Simulation summary

Q: What does DFT (LDA) give for ordered SnZr0.5Ti0.5O2S [#107] (remark: doubtful)?
A: The mean high-frequency relative permittivity is 10.02.